## HfZrO4 in P-1, Si on O's site, an ordered alloy, on the 2i site with 1 Hf + 2 Zr + 1 O neighbours at a mean 2.20 Å
r2SCAN results
remark: this charge state isn't settled
d_min(Si–Hf), q = -4: 2.43 angstrom
displacement of Si from the lattice site in charge state -4: 1.33 angstrom